Simulation summary

Task: estimate the r2SCAN result for Dy2Fe15Co2C (space group C2/m).
Answer: K0 141 GPa

Task: estimate the r2SCAN result for Hf9W4S (space group P63/mmc, No. 194).
Answer: K0 144 GPa

Task: estimate the r2SCAN+rVV10 result for LiPF6·3H2O (space group P63mc, No. 186).
Answer: K0 24 GPa

Task: estimate the r2SCAN result for SrNb7O9 (space group P4/mmm, No. 123).
Answer: K0 216 GPa

Task: estimate the PBEsol result for Li2Ni2Si (space group R-3m).
Answer: K0 86 GPa

Q: What does r2SCAN give for La2GeAs (space group Cmcm, No. 63)?
A: The K0 is 66 GPa.

Task: estimate the r2SCAN result for MgInGaTe4 (space group I-4, No. 82).
Answer: K0 27 GPa

Task: estimate the r2SCAN+U+rVV10 result for Li3CuO2F2 (space group Cmmm).
Answer: K0 92 GPa

Q: What does r2SCAN give for Na2CdSnS4 (space group I-4, No. 82)?
A: The K0 is 30 GPa.

Task: estimate the r2SCAN result for Sn2Te5 (space group C2/m, No. 12).
Answer: K0 15 GPa

Q: What does r2SCAN+rVV10 give for CaBe2N2 (space group I4/mcm, No. 140)?
A: The K0 is 123 GPa.

Task: estimate the r2SCAN result for TiV2C3 (space group P-3m1).
Answer: K0 302 GPa

Q: What does r2SCAN+rVV10 give for CsAuP (space group Cmce, No. 64)?
A: The K0 is 27 GPa.

Task: estimate the r2SCAN result for Nb2Ru3Zn (space group P-3m1, No. 164).
Answer: K0 244 GPa

Q: What does r2SCAN+rVV10 give for Y3As2Te (space group Immm, No. 71)?
A: The K0 is 78 GPa.

Task: estimate the r2SCAN+U result for Cu11O2(AsO4)6 (space group P-1, No. 2).
Answer: K0 87 GPa